First-principles data

Calculations on Pd3Ag (space group Pm-3m) (-0.75% biaxial strain in the (001) plane) with MVS yield a density of states N(E) averaged over approximately E_F ± 0.2 eV of 1.008 states/eV per atom.
Calculations on Heusler TiPd2Sn with r2SCAN+SOC yield a density of states N(E) averaged over approximately E_F ± 0.2 eV of 0.580 states/eV per atom and an avg. Fermi velocity v_F of 3.680 10⁵ m/s.
With WC, we obtain for BaPdP (space group P63/mmc) a density of states N(E) averaged over approximately E_F ± 0.2 eV of 0.658 states/eV per atom, an isotropic shear modulus μ (Hill approximation) of 31.33 GPa, an E_VRH of 82.96 GPa, an elastic stiffness coefficient c11 of 135.8 GPa, an elastic stiffness coefficient c12 of 82.87 GPa and an elastic stiffness coefficient c13 of 43.21 GPa.
Calculations on Ir2RhAl3 (space group Cmmm, orthorhombic) (biaxially strained by +2% in the (001) plane) with LDA yield a density of states N(E) averaged over approximately E_F ± 0.2 eV of 0.386 states/eV per atom.
Calculations on AuAs (space group I4/mmm) with vdW-DF3-opt2 yield a density of states N(E) averaged over approximately E_F ± 0.2 eV of 0.397 states/eV per atom and an avg. Fermi velocity v_F of 9.754 10⁵ m/s.
With WC, we obtain for SrAgSn3 (space group I4mm) a density of states N(E) averaged over approximately E_F ± 0.2 eV of 0.309 states/eV per atom.
With HSE06, we obtain for Mg3ZrIr4 (space group P4/mmm, tetragonal) (using the Mg3TaIr4 cell parameters) a density of states N(E) averaged over approximately E_F ± 0.2 eV of 0.245 states/eV per atom.
With HSE06, we obtain for ZrNi2Si2 (space group I4/mmm, tetragonal) a density of states N(E) averaged over approximately E_F ± 0.2 eV of 0.365 states/eV per atom.
With HISS, we obtain for Sc4TiC4 (space group I4/m, tetragonal) a density of states N(E) averaged over approximately E_F ± 0.2 eV of 0.413 states/eV per atom.
Calculations on CoMn2Ni (space group P4/mmm, tetragonal) with LDA (remark: not the ground state) yield a density of states N(E) averaged over approximately E_F ± 0.2 eV of 1.642 states/eV per atom, an avg. Fermi velocity v_F of 2.404 10⁵ m/s and a highest spin magnetic moment among all atomic sites of 0.000 Bohr magnetons.
Calculations on Ti3SiGe4 (space group Amm2) (on the lattice of Sn3SiGe4) with N12 yield a density of states N(E) averaged over approximately E_F ± 0.2 eV of 0.950 states/eV per atom.
Calculations on CaLuSeS (space group R3m, rhombohedral) with r2SCAN+SOC yield a density of states N(E) averaged over approximately E_F ± 0.2 eV of 0.325 states/eV per atom and an avg. Fermi velocity v_F of 6.647 10⁵ m/s.